Formula	Space group	Case	Theory	Remark	Result
h-boron nitride	-	complex formed by a C dopant on a B site and a N antisite on the B site, at the measured lattice, charge 0, spin 1/2, about C1 symmetry, nucleus: B with 3 N at 1.45 to 1.47 Å, 2.49 Å from the atom with the most spin	DD-PBE0 on HSE06 geometries	-	¹¹B Fermi contact term A_iso 12.2 MHz; axial part b of the boron-11 hyperfine tensor (where A∥ = a + 2b) 2.30 MHz; C_Q(¹¹B) 3.49 MHz; local spin population from Voronoi analysis 0.031 electrons
iridium monosilicide (IrSi)	Pnma	vacancy-assisted Co migration, on Si's site, paired with a vacancy of Si, axes b < a < c	r2SCAN	not checked against measurements	impurity–vacancy binding energy (positive if attractive) 0.31 eV
clean (2×2)-reconstructed InP(111)A surface	-	reaction AsH3(g) → AsH2* + H* (dissociative adsorption; AsH2 goes to the In atom and H to the P atom) at two bonded surface atoms (bare In and bare P), 1.80 nm² cell	r²SCAN+rVV10	not checked against measurements	binding energy before reaction (negative if bound) -0.39 eV; E(product) − E(separated reactants) -0.86 eV
gaseous NiF(iPr-amd)	-	name: (N,N'-diisopropylacetamidinato)fluoronickel	PBE0-D3(BJ)//ωB97X-D3(BJ)	the singlet is spin-contaminated, so the true gap may differ much	electronic energy difference (singlet minus triplet) 0.37 eV